sodium lithium platinum oxide (Na₂Li₂PtO₄) (C2/m, monoclinic) / SevenNet-0 (machine-learned potential) / bulk modulus K: 63 GPa
ScBr2I (C2/m), at 2 GPa / r2SCAN+D3(BJ) / atomic volume: 30.0 A^3/atom
lanthanum yttrium oxide (LaYO₃) (P3̄m1, trigonal), pressure: 2.5 GPa / LDA (VWN) / calculated bandgap energy: 3.84 eV
CsK2Rb2F5 (C2/m) / AM05 / calculated bandgap energy: 5.82 eV
intermetallic TaVTi₄Ga₂ (I4/mmm, tetragonal), (001) in-plane biaxial strain of -1% / PBEsol / magnetic moment: 0.15 μB/atom
intermetallic HfPt₂Au (I4/mmm, tetragonal), (001) in-plane biaxial strain of +1% / HISS+SOC / density of states N(E) averaged over approximately E_F ± 0.2 eV: 0.231 states/eV per atom / mean Fermi speed: 8.362 10⁵ m/s / total energy per atom referenced to zero strain: 3.057 meV/atom / mean in-plane normal stress in the tension-positive convention: 2.757 GPa
indium gallium aluminum phosphide (In₂GaAlP₄) (Cm, monoclinic), (100) in-plane biaxial strain of -3.6% / PBEsol / wavenumber of the lowest-lying optical phonon at the Brillouin zone centre (negative if imaginary): 51.29 cm⁻¹
PbCO₂Cl (C2/m, monoclinic), +2% (010) biaxial strain, out-of-plane dimension fixed / r²SCAN / wavenumber of the lowest-lying optical phonon at the Brillouin zone centre (negative if imaginary): 33.79 cm⁻¹ / mean electronic dielectric constant ε_∞: 4.045 / isotropically averaged refractive index n(λ → ∞): 2.011